Calculated properties

Calculations on TiBr$_4$ on unpassivated, bare Rh(111) (molecular adsorption, coverage 1.01 nm⁻²) with vdW-DF2 (remark: partly dissociated, with a bond stretched by over 18%) yield a shortest Ti(adsorbate)-Rh(surface) bond length of 2.19 angstrom.